HSE06 gives Cs$_{3}$GaSe$_{3}$ (P2$_{1}$/c) a theoretical E$_{g}$^dir of 3.34 eV.